compound  space group  theory  heat of formation [eV atom⁻¹]
OsZr  Pm-3m  revPBE  -0.56
tetragonal ordered CdS0.4Se0.6  I-4m2, No. 119  PET-OMat-S (machine-learned potential)  -0.63
ZrSiC2  R3m  DFT-r2SCAN  -0.10
hexagonal bismuth antimonide  P63/mmc, No. 194  DFT-PBE  0.09